DFT results

According to r²SCAN+rVV10, a two-dimensional crystal of monoclinic PbSnSSe (space group Pm, monoclinic) (number of layers: 1) has a cleavage energy of 0.60 J/m2.
According to rev-vdW-DF2, the orthorhombic RhPt3In (0 0 1) surface (space group Cmcm, orthorhombic) (film thickness 7.9 Å) (remark: doubtful: it includes the strain energy of another functional's geometry) has a surface energy of 1.94 J/m2.